Calculated properties

We ran DFT-r2SCAN on NaTh2Ga2Ge2N2 in P-3m1 and found that its energy of formation is -0.94 eV per atom.